[HSE] C₃TaTi₃ (Cmcm, #63): volume = 11.5 Å³ per atom
[rVV10] AgSb2Br12 (P-1), +2.4% biaxial strain in the (001) plane: volume = 31.4 Å³ per atom